HSE gives Mg2ZnCd3S2Se4 (space group P1) a mean nearest-neighbour (NN) distance of zinc for a coordination number of 4 of 2.456 Å. r²SCAN gives Sr2TiSnO6 (space group I4/m) (remark: doubtful: the cell and its end members may not have kept one structure) a mixing energy relative to SrTiO<sub>3</sub> and SrSnO<sub>3</sub> in the I4/mcm structure of 4.497 meV per atom. MS-B86bl gives TiTaW4 (space group Cmmm) an enthalpy of formation of -0.1 eV atom⁻¹. GGA-PBEsol predicts that Sc<sub>4</sub>FeRu<sub>3</sub>In<sub>4</sub> (space group Imm2) has a mean nearest-neighbour (NN) distance of iron for a coordination number of 14 of 2.987 Å. r²SCAN predicts that Sr<sub>2</sub>SeTe (space group R3m) has an atomic volume of 46 Å³ per atom. GGA-PBEsol predicts that Li<sub>2</sub>BaP<sub>2</sub> (space group I4/mmm) has a C<sub>44</sub> of 48.86 GPa, a Poisson's ratio (Hill) of 0.156, a v<sub>L</sub> (polycrystal) of 5.322 km/s, an isotropic aggregate V<sub>S</sub> of 3.398 km/s and a Debye temperature from elastic constants of 414.4 K. GGA-PBEsol predicts that Au<sub>3</sub>Ag<sub>2</sub> (space group C2/m) (under 8 GPa pressure) (remark: without LO-TO splitting) has a highest phonon wavenumber at q = 0 (without LO–TO splitting) of 181 cm^-1. AM05 predicts that Ag2 S1 Sn1 Te3 Zn1 (space group Cm, no. 8) (remark: doubtful: it includes the strain energy of another functional's geometry) has an enthalpy of formation of -0.2 eV atom⁻¹.